DFT results

Sc-Fe-Zn compound ScFeZn (Imma) / r2SCAN meta-GGA / elastic constant C44: 59.5 GPa / elastic constant C55: 51.7 GPa / elastic constant C66: 34.3 GPa
Zn-In-Ga compound Zn2In2Ga3 (C2/m) / r2SCAN meta-GGA / zz component of the Zn electric-field-gradient tensor in its principal axis system: -2.82 ×10²¹ V/m² / Zn quadrupolar asymmetry parameter η_Q: 0.29 / magnitude of C_Q(Zn): 8.31 MHz / highest pure quadrupole resonance frequency of zinc: 2.45 MHz / zz component of the In electric-field-gradient tensor in its principal axis system: -6.91 ×10²¹ V/m² / In quadrupolar asymmetry parameter η_Q: 0.59
Ta-Ni-Zn compound TaNi5Zn4 (P4/mmm) / r2SCAN meta-GGA / average Bader volume per Ta atom: 14.0 Å3 / average Bader volume per Ni atom: 12.4 Å3 / average Bader volume per Zn atom: 11.2 Å3
nickel arsenide Ni12As5 (I4/m) / r2SCAN meta-GGA / average Bader volume per Ni atom: 10.8 Å3 / average Bader volume per As atom: 14.6 Å3
Y3TiO8H3 (P21/m) / r2SCAN meta-GGA / cell volume per atom: 10.9 Å³ per atom
Ca-La-Ir compound CaLa4Ir2 (Ima2) / r2SCAN meta-GGA / zz component of the Ca electric-field-gradient tensor in its principal axis system: 2.78 ×10²¹ V/m² / Ca quadrupolar asymmetry parameter η_Q: 0.40 / magnitude of C_Q(Ca): 2.74 MHz / highest pure quadrupole resonance frequency of calcium: 0.579 MHz
barium scandium rhodium oxide Ba2ScRhO6 (Fm-3m) / r2SCAN meta-GGA / highest pure quadrupole resonance frequency of oxygen: 1.50 MHz
Sc4PdCu2In (R-3m) / r2SCAN meta-GGA / mean Bader charge on scandium atoms: 1.50 e / mean Bader charge on palladium atoms: -2.08 e / mean Bader charge on copper atoms: -1.27 e / mean Bader charge on indium atoms: -1.36 e
Er-Cu-In compound Er2Cu2In (P4/mbm) / r2SCAN meta-GGA / bare intraband plasma frequency ħω_p: 4.14 eV / smallest principal Drude plasma energy ħω_p: 3.42 eV / lowest plasmon frequency: 13.73 eV / Q_LSP (−ε′/ε″) at 633 nm: 0.15 / solar absorptance of an opaque sample: 40 % / daylight transmission at 10 nm thickness: 33 %
Li2TlInCl6 (R-3) / r2SCAN+rVV10 shifted to the HSE06 gap / photon energy at which the direct absorption coefficient reaches 1 μm⁻¹: 4.60 eV / calculated energy difference ΔE (absorption onset minus band gap): 0.08 eV / photon energy at which the direct absorption coefficient reaches 10 μm⁻¹: 4.88 eV / absorption coefficient at 589 nm from direct transitions: 0.00 per μm / ideal solar cell efficiency for a 0.5 μm thick absorber with direct absorption only: 0.0 %
C28H30N4O14S2 (P-1) / r2SCAN+rVV10 / electron band mass: 15.00 m_0
cesium copper manganese chloride Cs3CuMn2Cl9 (C2/m) / r2SCAN+U+rVV10 / E above hull: 15 meV atom⁻¹ / density: 3.86 g/cm³
Nb3Ru3Ir2 (Pmmm) / r2SCAN meta-GGA / product of resistivity and electron mean free path along the least favourable axis: 16.4 ×10⁻¹⁶ Ω m²
Ti2NbIn (P4/mmm) / r2SCAN meta-GGA / product of resistivity and electron mean free path along the least favourable axis: 19.5 ×10⁻¹⁶ Ω m²
Y-Ni-Pt-In compound Y3NiPt2In3 (P-62m) / r2SCAN meta-GGA / DOS at the Fermi level (SOC included): 0.70 per eV per atom
gold indium telluride AuInTe2 (Pbcn) / HSE06 hybrid DFT / calculated E_g^dir: 1.71 eV / calculated band-gap energy (incl. SOC): 1.55 eV / calculated direct band gap with SOC: 1.55 eV
C8H6Cd2I4N4 (P21/c) / r2SCAN+rVV10 / average Bader volume per Cd atom: 17.8 Å3 / average Bader volume per C atom: 9.8 Å3 / average Bader volume per N atom: 12.6 Å3 / average Bader volume per H atom: 5.7 Å3 / average Bader volume per I atom: 47.2 Å3
KH2PO4 (I-42d) / r2SCAN meta-GGA / hole effective mass in the ab plane: 19 m_0 / hole effective mass along [001]: 21 m_0
La-Ir-Ga compound La3Ir2Ga3 (Cmcm) / r2SCAN meta-GGA / average Bader volume per La atom: 23.2 Å3 / average Bader volume per Ir atom: 26.5 Å3 / average Bader volume per Ga atom: 20.6 Å3
NaLiFeI5 (C2/c) / r2SCAN+U+rVV10 / average Bader volume per Na atom: 12.1 Å3 / average Bader volume per Li atom: 4.3 Å3 / average Bader volume per Fe atom: 14.2 Å3 / average Bader volume per I atom: 52.5 Å3
Nb-Au compound Nb3Au (Cmmm) / r2SCAN meta-GGA / real dielectric function ε_1(633 nm): -10 / imaginary part of the dielectric constant at a wavelength of 633 nm: 25
Sc-Pt-Ga compound Sc2Pt5Ga (Pbam) / r2SCAN meta-GGA / NN Pt–Ga separation: 2.63 Å / NN Sc–Pt separation: 2.74 Å
Cu3Ag (C2/m) / r2SCAN meta-GGA / formation energy: 0.11 eV atom⁻¹
Y-Ir-Pt-Zn compound Y3IrPt2Zn3 (P-62m), 193Ir Mössbauer spectroscopy / r2SCAN meta-GGA / δ(Ir) relative to metallic Ir: 1.21 mm/s
Ba-Ca-Al compound BaCa3Al8 (R3m) / r2SCAN meta-GGA / reflectance (λ = 450 nm): 60 % / reflectance (λ = 550 nm): 55 % / reflectance (λ = 633 nm): 61 % / reflectance (λ = 650 nm): 62 %
Ba2PdPt4In3 (P-4m2) / r2SCAN meta-GGA / real dielectric function ε_1(633 nm): -4.1 / imaginary part of the dielectric constant at a wavelength of 633 nm: 13
Au2BaGeSe2S2 (C2) / r2SCAN+rVV10 / E(VB) − E(VB−1): 1.15 eV
La3P2Te (P-3m1) / r2SCAN+rVV10 / absorption cross section per unit volume of a small sphere in water from 400 to 700 nm: 7.5 μm²/μm³ / absorption cross section per unit volume of a small sphere in water from 700 to 1350 nm: 12 μm²/μm³
V-W compound VW7 (R-3m) / r2SCAN meta-GGA / 3d-projected local density of states at the Fermi level per eV per vanadium atom: 0.54 / 5d-projected local density of states at the Fermi level per eV per tungsten atom: 0.27
Ac2Te2S (Cmc21) / HSE06 hybrid DFT / calculated E_gap: 2.08 eV
Ta-Ga-Al compound Ta2Ga3Al (C2/m) / r2SCAN meta-GGA / shear modulus: 56.3 GPa / Young's modulus E: 148 GPa / Poisson's ratio ν: 0.31 / density: 9.71 g/cm³ / bulk modulus B: 128 GPa / universal elastic anisotropy (A_U): 0.60
MnCd2SbO6 (C2/m) / r2SCAN+U / mean Bader charge on cadmium atoms: 1.34 e / mean Bader charge on manganese atoms: 1.88 e / mean Bader charge on antimony atoms: 3.05 e / mean Bader charge on oxygen atoms: -1.27 e